Computed values

Formula & Theory & d(C_ads–Rh_surf), shortest [Å] & max. C-C bond length (adsorbate) [Å] \\
\hline
cyclo-C(CH)CHCHCHCH adsorbed on Rh(100) & rev-vdW-DF2 & 2.07 & 1.49 \\